According to rev-vdW-DF2, the reaction Si3H8* → SiH3SiH2* + SiH3* on Co/Si-terminated CoSi(100) precovered with 1.9 (Cp) per nm² (1.56 nm² cell) has a transition-state Si–Si bond length for the bond being broken of 3.57 Å, a magnitude of the TS imaginary frequency with the slab atoms held fixed of 127 cm⁻¹, a net atomic Bader charges summed over the adsorbate in the transition state of -0.03 e and a zero-point energy contribution to the forward activation barrier of -0.03 eV.
At the HSE06 ΔSCF on r2SCAN geometries level, an In atom (neighbours O at 2.06, 2.13, 2.13, 2.14 and 2.19 Å; nearest metal In at 3.13 Å; 2.26 Å from the defect) at an O vacancy (charge +2; the missing O was bonded to 2 In and 1 Ga; nearest metals Ga at 2.1 Å, In at 2.2 Å, In at 2.3 Å, In at 3.2 Å and Zn at 3.3 Å) in amorphous In-Ga-Zn-O (In:Ga:Zn = 3:1:1) (remark: not checked against measurements; a learned potential made the glass; includes a lasting rearrangement of the glass; without the cell's charged background, about 0.2 eV higher per unit of positive charge) shows an indium 3d core-level binding energy minus its mean value in the film without defects of 0.14 eV.